DFT results

formula  system  theory  remark  result
a-WO₃ surface (4.1 OH nm⁻²) representing the native oxide of tungsten  reaction O-H* + HfCp(OMe)3 → O-Hf(C5H5)(OMe)2* + MeOH (HfCp(OMe)3 = (cyclopentadienyl)trimethoxohafnium), 1.46 nm² cell, gas at 10 Pa  transition-state theory on r2SCAN+rVV10  this method missed its lab check on sticking probabilities; an upper limit; no saddle was found; one patch of a glass that a learned potential made  log10 of the reaction probability per collision (250 °C) 0.0
TiN(111) with a full monolayer of O at the next-layer N lattice sites and 1/3 ML H bonded to O  reaction O-H* + MoO2Br2 → O-MoO2Br* + HBr, 0.93 nm² cell, gas at 10 Pa  transition-state theory on rev-vdW-DF2//r2SCAN+rVV10  this method missed its lab check on sticking probabilities; the path was followed in a higher electronic state  log10 of the reaction probability per collision (250 °C) -3.9
bare W(110)  reaction [C4H10O3Si]H* + MoCl5 → [C4H10O3Si]MoCl4* + HCl at a full inhibitor layer of butyltrihydroxysilane (bound by Si(nBu)(OH)3 → SiC4H11O3* + ½ H2; 5.4 per nm²), 1.48 nm² cell, gas at 10 Pa  transition-state theory on r2SCAN+rVV10  not checked against measurements; each molecule is taken to wait as the bound ion; from a constrained structure, not a true saddle; with estimated vibrations  log10 of the reaction probability per collision (400 °C) -9.6
dried amorphous SiO₂ with 1.4 × 10¹⁴ free OH/cm² and strained, exposed surface Si  reaction MoOCl4 → MoOCl3* + Cl*, 1.45 nm² cell, gas at 10 Pa  transition-state theory on rev-vdW-DF2//r2SCAN+rVV10  this method missed its lab check on sticking probabilities; a higher saddle may lie on the way; an upper limit; no saddle was found; one patch of a glass that a learned potential made; the slab has a lower form  log10 of the reaction probability per collision (250 °C) 0.0
the gas-phase oxygen transfer Rh(acac)(CO) + N2O → RhO(acac)(CO) + N2  acac: acetylacetonate  transition-state theory with Eckart tunneling on ωB97M-V//ωB97X-D3(BJ)  this method missed its lab check on rates; spin-contaminated; needs a change of spin, so may be far slower  log10 of the reaction probability per collision (100 °C, singlet path, high-pressure limit) -11.9; log10 of the reaction probability per collision (200 °C, singlet path, high-pressure limit) -10.3; log10 of the reaction probability per collision (300 °C, singlet path, high-pressure limit) -9.3; log10 of the reaction probability per collision (400 °C, singlet path, high-pressure limit) -8.5
amorphous Al2O3 with 7.2 OH per nm²  reaction Mo(CO)6 → Mo(CO)5* + CO at a full inhibitor layer of iodoethane (bound by EtI + H* → C2H5* + HI; 4.5 per nm²), 1.11 nm² cell, gas at 10 Pa  transition-state theory on ωB97M-V//r2SCAN+rVV10  not checked against measurements; no saddle was found; one patch of a glass that a learned potential made; the products lie above the transition state; the slab has a lower form; with estimated vibrations  log10 of the reaction probability per collision (250 °C) -16.1
hydroxylated m-ZrO₂(-111) with 4.5 bridging OH/nm²  reaction OH* + AcOH → OAc* + H2O (AcOH = acetic acid), 1.33 nm² cell, gas at 10 Pa  transition-state theory on HSE06-D3(BJ)//r2SCAN+rVV10  r2SCAN+rVV10 missed its lab check on sticking probabilities; an upper limit; no saddle was found  log10 of the reaction probability per collision (250 °C) 0.0
gas-phase ligand-exchange reaction Ir(CH₂CHCH₂)(CO)₃ + Si₂H₆ → IrH(CO)₃ + CH₂CHCH₂SiH₂SiH₃  -  transition-state theory with Eckart tunneling on ωB97M-V//ωB97X-D3(BJ)  not checked against measurements; part of the path wasn't followed, so the barrier may be higher; one step's saddle wasn't found in DFT  log10 of the reaction probability per collision (100 °C, high-pressure limit) -17.8; log10 of the reaction probability per collision (200 °C, high-pressure limit) -15.1; log10 of the reaction probability per collision (300 °C, high-pressure limit) -13.4; log10 of the reaction probability per collision (400 °C, high-pressure limit) -12.2
clean (110) facet of Mo  reaction MoCl5 → MoCl4* + Cl* at a full inhibitor layer of 2,2,6,6-tetramethyl-3,5-heptanedione (enol) (bound by Hthd → C11H19O2* + ½ H2; 1.3 per nm²), less one molecule per cell,, 1.54 nm² cell, gas at 10 Pa  transition-state theory on rev-vdW-DF2//r2SCAN+rVV10  not checked against measurements; an upper limit; with estimated vibrations  log10 of the reaction probability per collision (400 °C) 0.0
amorphous Si3N4 with 4.3 NH2 and 4.3 NH per nm²  reaction N-H* + TaCl5 → N-TaCl4* + HCl, 1.16 nm² cell, gas at 10 Pa  transition-state theory on HSE06-D3(BJ)//r2SCAN+rVV10  r2SCAN+rVV10 missed its lab check on sticking probabilities; its edge-sharing tetrahedra may be unusually reactive; one patch of a glass that a learned potential made; the slab has a lower form  log10 of the reaction probability per collision (250 °C) 0.0
vapor-phase abstraction reaction of SnCl₄ with hydrogen atoms producing SnCl₃ and HCl  -  transition-state theory with Eckart tunneling on ωB97M-V//ωB97X-D3(BJ)  -  log10 of the reaction probability per collision (100 °C, high-pressure limit) -5.9; log10 of the reaction probability per collision (200 °C, high-pressure limit) -5.0; log10 of the reaction probability per collision (300 °C, high-pressure limit) -4.4; log10 of the reaction probability per collision (400 °C, high-pressure limit) -4.0
the gas-phase silylation MoO2Br2 + SiH4 → MoO2(SiH3)Br + HBr  -  transition-state theory with Eckart tunneling on ωB97M-V//ωB97X-D3(BJ)  not checked against measurements  log10 of the reaction probability per collision (100 °C, high-pressure limit) -26.7; log10 of the reaction probability per collision (200 °C, high-pressure limit) -21.8; log10 of the reaction probability per collision (300 °C, high-pressure limit) -18.5; log10 of the reaction probability per collision (400 °C, high-pressure limit) -16.2